Calculated properties

[r2SCAN+rVV10] clean germanium (001) surface with a 2×1 reconstruction, neutral Pb atom on Ge's site, 1.28 nm² slab cell: bond-averaged d(Pb–host) for Pb in the surface atomic layer = 2.82 Å, average lead–host bond length (lead in the second atomic layer) = 2.75 Å, mean Pb–host bond length in the third atomic layer (between the dimer rows) = 2.67 Å, ⟨d(Pb–host)⟩, layer 4, between dimer rows = 2.66 Å, average Pb–host bond length for Pb in the sixth atomic layer = 2.64 Å, average Pb–host bond length, ninth atomic layer = 2.63 Å
[r2SCAN+rVV10] clean Si(001)-2×1, strained by −3.0% in its plane, reaction Pb (adatom) + Si (top layer) → Pb (top layer) + Si (adatom) (incorporation of an adatom), 2.22 nm² cell: mean length of the bonds between the lead adatom and neighbouring substrate atoms = 2.85 Å, bond length averaged over the top-layer Pb atom's bonds to the host lattice = 2.76 Å